r2SCAN meta-GGA run on fluorite-type cobalt disilicide, interstitial O (O_i) diffusion, path: the lowest for long-range travel (remark: not checked against measurements) finished: lowest principal component of the activation elastic dipole tensor, transition state minus the orientation average of the ground state (positive if the crystal expands) = -4.6 eV, intermediate principal value of the saddle-point elastic dipole tensor relative to the orientation-averaged ground state (positive = expansive) = -1.6 eV, max. principal value of the migration dipole tensor, transition state minus orientational average of the ground state (> 0 for expansion) = 6.7 eV
DFT (PBEsol) run on fcc rhodium metal, vacancy-mediated Cr diffusion on the Rh sublattice, path: the lowest for long-range travel (remark: this method missed its lab check) finished: lowest principal component of the activation elastic dipole tensor, transition state minus the orientation average of the ground state (positive if the crystal expands) = 0.9 eV, intermediate principal value of the saddle-point elastic dipole tensor relative to the orientation-averaged ground state (positive = expansive) = 1.0 eV, max. principal value of the migration dipole tensor, transition state minus orientational average of the ground state (> 0 for expansion) = 11.2 eV
HSE06 hybrid DFT run on hexagonal lanthana in P-3m1, vacancy-mediated Zr diffusion on the La sublattice, path: the lowest for long-range travel within one plane, charge -2 (remark: a rival form or path lies close; not checked against measurements) finished: lowest principal component of the activation elastic dipole tensor, transition state minus the orientation average of the ground state (positive if the crystal expands) = 4.3 eV, intermediate principal value of the saddle-point elastic dipole tensor relative to the orientation-averaged ground state (positive = expansive) = 6.8 eV, max. principal value of the migration dipole tensor, transition state minus orientational average of the ground state (> 0 for expansion) = 7.7 eV
HSE06 hybrid DFT run on MgO in Fm-3m, Ag migration by the interstitial mechanism, path: the lowest for long-range travel, charge +1 (remark: a rival form or path lies close; not checked against measurements) finished: lowest principal component of the activation elastic dipole tensor, transition state minus the orientation average of the ground state (positive if the crystal expands) = -18.2 eV, intermediate principal value of the saddle-point elastic dipole tensor relative to the orientation-averaged ground state (positive = expansive) = 6.6 eV, max. principal value of the migration dipole tensor, transition state minus orientational average of the ground state (> 0 for expansion) = 11.0 eV
DFT (PBEsol) run on body-centered cubic tantalum metal, vacancy-mediated Ni diffusion on the Ta sublattice, path: the lowest for long-range travel (remark: this method missed its lab check) finished: lowest principal component of the activation elastic dipole tensor, transition state minus the orientation average of the ground state (positive if the crystal expands) = 2.4 eV, intermediate principal value of the saddle-point elastic dipole tensor relative to the orientation-averaged ground state (positive = expansive) = 2.4 eV, max. principal value of the migration dipole tensor, transition state minus orientational average of the ground state (> 0 for expansion) = 4.8 eV
HSE06 hybrid DFT run on wurtzite zinc(II) oxide, interstitial Mn (Mn_i) diffusion, path: the lowest for long-range travel, charge +2 (remark: a rival form or path lies close; the supercell may bias an open shell's anisotropy; not checked against measurements) finished: lowest principal component of the activation elastic dipole tensor, transition state minus the orientation average of the ground state (positive if the crystal expands) = -1.2 eV, intermediate principal value of the saddle-point elastic dipole tensor relative to the orientation-averaged ground state (positive = expansive) = 1.6 eV, max. principal value of the migration dipole tensor, transition state minus orientational average of the ground state (> 0 for expansion) = 4.2 eV
r2SCAN meta-GGA run on 4H-silicon carbide, interstitial vanadium diffusion, path: the lowest for long-range travel within one plane, charge +2 (remark: the supercell may bias an open shell's anisotropy; not checked against measurements) finished: lowest principal component of the activation elastic dipole tensor, transition state minus the orientation average of the ground state (positive if the crystal expands) = -7.2 eV, intermediate principal value of the saddle-point elastic dipole tensor relative to the orientation-averaged ground state (positive = expansive) = 3.0 eV, max. principal value of the migration dipole tensor, transition state minus orientational average of the ground state (> 0 for expansion) = 24.3 eV
r2SCAN meta-GGA run on wurtzite aluminum nitride in P6_3mc, interstitial Ni (Ni_i) diffusion, path: the lowest for long-range travel within one plane, charge 0 (remark: not checked against measurements) finished: lowest principal component of the activation elastic dipole tensor, transition state minus the orientation average of the ground state (positive if the crystal expands) = -2.9 eV, intermediate principal value of the saddle-point elastic dipole tensor relative to the orientation-averaged ground state (positive = expansive) = 2.4 eV, max. principal value of the migration dipole tensor, transition state minus orientational average of the ground state (> 0 for expansion) = 4.5 eV